DFT results

crystal, system, theory, site-projected magnetic moment of the N (atomic spheres) at 5.23 fs [μ_B], site-projected magnetic moment of the N (atomic spheres) at 10.97 fs [μ_B], site-projected magnetic moment of the N (atomic spheres) at 16.76 fs [μ_B], site-projected magnetic moment of the N (atomic spheres) at 26.43 fs [μ_B], site-projected magnetic moment of the N (atomic spheres) at 40.92 fs [μ_B], site-projected magnetic moment of the N (atomic spheres) at 57.76 fs [μ_B]
bare NbN(100), "recoil ejection of N from the surface, kick along the outward normal to the N atom, which has 5 N-Nb bonds to the surface and is outermost, 0.78 nm² cell at 0 K, one trajectory after a recoil of 7.93 eV", r2SCAN molecular dynamics, 0.00, 0.00, 0.00, 1.32, 1.64, 1.77